* silicon (Si) in P6₃/mmc, hexagonal-diamond structure, in tension along [10-10], other stresses relaxed: DFT-r2SCAN true tensile stress (at 1% tensile strain) 1.81 GPa, true tensile stress (at 2.5% tensile strain) 4.46 GPa, true tensile stress (at 5% tensile strain) 8.62 GPa, true tensile stress (at 7.5% tensile strain) 12.4 GPa, true tensile stress (at 10% tensile strain) 15.6 GPa, true tensile stress (at 12.5% tensile strain) 18.2 GPa
* tantalum nitride (TaN) in P-62m, vacancy-assisted Hf migration, on the Ta sublattice, in a pair with one Ta vacancy: optB86b-vdW on r2SCAN geometries (remark: not checked against measurements; may not be converged with the cell's size) solute-vacancy binding energy (positive if they attract) -0.17 eV
* an S vacancy near the interface of amorphous HfO2 on monolayer MoS2, 1.5 Å into the monolayer MoS2 from interface 2, total charge 0, reaction: the S vacancy + H2 → 2 H on its cations: RPBE (remark: one path at one site in one model; not checked against measurements) energy of the initial state relative to the neutral site alone and H2 in the gas 0.49 eV, energy of the transition state relative to the neutral site alone and H2 in the gas 1.05 eV, energy of the final state relative to the neutral site alone and H2 in the gas 0.22 eV
* elementary step NH₃* → NH₂* + H* on Ir(111) precovered with 1.2 cyclopentadienyl groups per nm², 1.61 nm² surface supercell: harmonic transition-state theory on r2SCAN+rVV10//rev-vdW-DF2 (remark: the same calculation in rev-vdW-DF2 missed its lab check on clean surfaces' barriers; any barrier to entering the layer is left out) log10 of the reaction probability per collision from the gas (300 °C, if the layer doesn't block it) -3.2